We ran rev-vdW-DF2 on Ru(acac)3 adsorbed on Al-terminated RuAl(100) precovered with 4.3 C2H5 per nm² (1.61 nm² cell, acac: acetylacetonate) and found that its minimum adsorbate–surface O–Al distance is 1.78 Å, its r$_{max}$(C–C), adsorbate-internal bonds is 1.51 Å, its longest Ru–O bond in the adsorbed species is 2.29 Å, its longest C–O bond in the adsorbed species is 1.41 Å and its longest Ru–C bond in the adsorbed species is 2.43 Å.

We ran rev-vdW-DF2 on CF$_{3}$C(O)CHC(CF)O adsorbed on Al/Cu-terminated η2-CuAl (001) (b < c < a axis convention) and found that its minimum adsorbate–surface O–Al distance is 1.76 Å, its minimum adsorbate–surface C–Al distance is 2.10 Å, its internal O-C bond length of the adsorbate is 1.32 Å, its r$_{max}$(C–C), adsorbate-internal bonds is 1.53 Å and its longest C–F bond in the adsorbed species is 1.41 Å.

We ran r2SCAN+rVV10 on OH adsorbed on the bare a-Al$_{2}$O$_{3}$ surface (a = amorphous) (molecular adsorbate, areal density 0.90 nm⁻²) (remark: one small patch, and a learned potential made the glass; a bond of the surface opens) and found that its shortest O-Al bond length between adsorbate and surface is 1.84 Å and its largest O-H bond length change, adsorbed minus free molecule is -0.014 Å.

We ran rev-vdW-DF2 on Ni(dmap)2 adsorbed on Al/Ni-terminated NiAl(110) precovered with 11.0 H per nm² (1.64 nm² cell, dmap: 1-dimethylamino-2-propoxide) and found that its minimum adsorbate–surface O–Al distance is 1.84 Å, its carbon–carbon bond length in the adsorbate is 1.52 Å, its longest Ni–O bond in the adsorbed species is 2.03 Å, its longest C–O bond in the adsorbed species is 1.43 Å, its longest Ni–N bond in the adsorbed species is 2.17 Å and its longest C–N bond in the adsorbed species is 1.50 Å.